Calculated properties

Calculations on the (210) surface of antiperovskite Sc3InN (Pm-3m) with DFT (r2SCAN) yield a WF of 3.3 eV.

Calculations on a (2 1 0)-oriented Cu3Hg4Ga surface (P4/mmm, no. 123) with DFT (r2SCAN) yield a WF of 4.3 eV.

Calculations on a (1 1 1)-oriented A15 triniobium germanide surface with r2SCAN+rVV10 yield a WF of 3.9 eV.

With DFT (r2SCAN), we obtain for a (1 1 2)-oriented SrCu2Si2 surface (I4/mmm, no. 139) a WF of 3.9 eV.

With DFT (r2SCAN), we obtain for a (0 4 3)-oriented V3Be2Si surface (Cmcm, no. 63) a WF of 4.7 eV.

With DFT (r2SCAN), we obtain for a (1 1 2)-oriented ThAl2 surface (I41/amd, no. 141) a WF of 4.0 eV.

Calculations on a (10-10)-oriented Mo2N3 surface (P63/mcm, no. 193) with DFT (r2SCAN) yield a WF of 3.9 eV.

Calculations on the (013) surface of Ho2Ni2Cu (Immm) (no spin) with DFT (r2SCAN) yield a WF of 3.3 eV.

With DFT (r2SCAN), we obtain for a (0 0 1)-oriented Ti4NiGa10Ge surface (I4/mmm, no. 139) (without spin polarization) a WF of 4.4 eV.

Calculations on a (02-21)-oriented Y2Ru3Ir surface (R-3m, no. 166) with DFT (r2SCAN) yield a WF of 3.7 eV.

Calculations on the (01-15) surface of ScTi2N2 (R-3m) with DFT (r2SCAN) yield a WF of 3.5 eV.

Calculations on a (1 5 1)-oriented Sc2Ir3Ga surface (Cmmm, no. 65) with DFT (r2SCAN) yield a WF of 4.2 eV.

With DFT (r2SCAN), we obtain for a (2 1 1)-oriented LuNi4As2 surface (P42/mnm, no. 136) (without spin polarization) a WF of 4.4 eV.

Calculations on a (1 0 0)-oriented RuPtAs surface (Fm-3m, no. 225) with r2SCAN+rVV10 yield a WF of 4.9 eV.

Calculations on a (0001)-oriented ZrTa2C2 surface (R-3m, no. 166) with DFT (r2SCAN) yield a WF of 5.0 eV.

With DFT (r2SCAN), we obtain for the (21-30) surface of Hf2Al (P63/mmc) a WF of 4.0 eV.